| Crystal | Symmetry | System | Theory | Remark | Result |
|---|---|---|---|---|---|
| CH₂CCH₂(ads) on Ir(211) | - | - | detailed balance with unit sticking on r2SCAN+rVV10//rev-vdW-DF2 | the same calculation in rev-vdW-DF2 missed its lab check on binding energies | log10 k_des(200 °C) in s⁻¹ -16.8; log10 k_des(300 °C) in s⁻¹ -10.8; log10 k_des(400 °C) in s⁻¹ -6.5 |
| V_O filled by one H in amorphous In-Ga-O, In:Ga = 1:2 | - | mean across sites | HSE06 + transition-state theory with r2SCAN prefactors | a learned potential made the glass; not checked against measurements | log10 of the hop rate (s⁻¹) for the lowest-barrier jump of metal-bound H to form a hydroxyl, charge state +1, 100 °C -2.5; log10 of the hop rate (s⁻¹) for the lowest-barrier jump of metal-bound H to form a hydroxyl, charge state +1, 250 °C 2.0; log10 of the hop rate (s⁻¹) for the lowest-barrier jump of metal-bound H to form a hydroxyl, charge state +1, 400 °C 4.5 |
| TiSi₂ | Fddd, #70 | Znᵢ | PBEsol on r2SCAN geometries | not checked against measurements | Zn defect formation energy (reference: elemental bulk Zn) 2.85 eV |
| isolated neutral P–As atom pair | - | lowest-lying state found, central collision (b = 0), energy in the centre-of-mass frame | scalar-relativistic ωB97M-V | not checked against measurements | apsis of the collision at 1000 eV 0.4989 angstrom; apsis of the collision at 3000 eV 0.3287 angstrom |
| amorphous Ru80N20 | - | melt-quenched | LDA on PBEsol geometries | a learned potential made the glass | g(EF) 0.87 states/(eV atom) |
| Ga₂O₃ (amorphous) | - | O atom (of a hydroxyl; neighbours Ga at 2.01 Å (which has 5 O), Ga at 2.07 Å (5 O); H at 0.974 Å; 0.97 Å from the defect) at interstitial H (charge +1; as a hydroxyl; nearest metals Ga at 2.5 Å, Ga at 2.6 Å, Ga at 2.6 Å, Ga at 3.2 Å and Ga at 3.3 Å) | HSE06 ΔSCF on r2SCAN geometries | a learned potential made the glass; without the cell's charged background, about 0.2 eV higher per unit of positive charge | O 1s chemical shift in binding energy, referenced to the average of all O sites in the defect-free film 1.19 eV |
| gaseous Zn(NMe2)2 | - | name: bis(dimethylamido)zinc | binary-encounter-Bethe (BEB) theory on Hartree-Fock orbitals with an ωB97M-V threshold | not checked against measurements | σ_max (total electron-impact ionization) 18.9 Å²; electron energy E_max at peak ionization cross section 78 eV |
| gas-phase dissociative electron attachment e⁻ + IrCp(CO)(PF3) → IrCp(CO)⁻ + PF3 | - | - | r2SCAN-D4//ωB97X-D3(BJ) | not checked against measurements | thermochemical threshold at 0 K 1.39 eV |
| romarchite (SnO) | - | Crᵢ | r2SCAN+rVV10 | this charge state isn't settled | minimum Cr–O interatomic distance in charge state 0 1.96 angstrom |
| InGaZnO₄ (amorphous) | - | O atom (bonded to 1 In and 3 Ga; 2.93 Å from the defect) at an O vacancy holding one H (charge -1; as H on metal; the missing O was bonded to 2 In, 1 Ga and 1 Zn; nearest metals Zn at 1.6 Å, Ga at 2.2 Å, In at 2.4 Å, Ga at 3.1 Å and In at 3.3 Å) | LAK on r2SCAN geometries | such values missed their lab check; a learned potential made the glass; metals trap two of the electrons, and in HSE06 such forms are almost never as stable as charge +1; the sign means little, as η is near 1 | nuclear quadrupole coupling constant C_Q of ¹⁷O 2.94 MHz |
| Ga/F co-substituted tetragonal ZrO₂ of space group P42/nmc, with Ga on 6.25% of cation sites and F on 3.12% of anion sites | - | stress-free, Zr₃₀Ga₂O₆₂F₂ SQS supercell, one configuration | HSE06 on r2SCAN+rVV10 geometries | not checked against measurements | highest occupied energy level vs. that of the polar Pca2_1 polymorph, aligned on the anions -0.15 eV; CBM position referenced to the CBM of the polar Pca21 phase, using anion alignment 0.07 eV |
| the gas-phase oxidative addition RhCl(PF3)2 + CH4 → RhH(CH3)Cl(PF3)2 | - | - | PBE0-D3(BJ)//ωB97X-D3(BJ) | the same calculation in ωB97M-V missed its lab check on transition metals' reaction enthalpies | heat of reaction ΔH at 298 K 40.0 kJ mol⁻¹ |
| interstitial hydrogen just below the silicon-terminated (112) surface of tetragonal MoSi₂ | - | H coverage 9.7 atoms/nm² (8 per cell), most weakly bound atom at its most stable subsurface site within 2.15 Å of the surface, the rest staying adsorbed | r2SCAN+rVV10 on rescaled rev-vdW-DF2 geometries | the same calculation in rev-vdW-DF2 missed its lab check on pure metals | energy relative to adsorbed H 1.16 eV |
| V_O near the Al₂O₃/GaN(0001) interface | - | 2.7 Å into the amorphous Al2O3 from interface 1, the Ga face, (0001), of GaN against Al2O3, total charge 0, reaction: the O vacancy + H2 → 2 H on its cations | r2SCAN+rVV10 | one path at one site in one model; the reactants have a lower arrangement; not checked against measurements | initial-state energy on the reaction path, measured from the bare neutral site and isolated H₂ 0.78 eV |
| rock salt AlN with Mg on 4.17% of the cation sites and Zr on 4.17% of the cation sites | - | stress-free, one quasi-random Al44Mg2Zr2N48 cell | r²SCAN | not checked against measurements | a 4.085 angstrom |
| the gas-phase reaction CoBr2 + H2 → CoHBr + HBr | - | - | r2SCAN-D4//PBE0-D3(BJ) | not checked against measurements; the saddle lies below the separated products; oxidative addition wasn't searched | one-step barrier height in enthalpy at 298 K with respect to the free reactants 140.0 kJ mol⁻¹ |